r2SCAN gives Si-doped Σ7 (321)[-111] symmetric tilt grain boundary in fcc Rh (solute replacing Rh at 2.4 Å from the GB plane, coverage of 1 atom per 0.81 nm²) (remark: this method missed its lab check) a segregation energy from a substitutional site in bulk Rh (negative if bound) of -0.07 eV.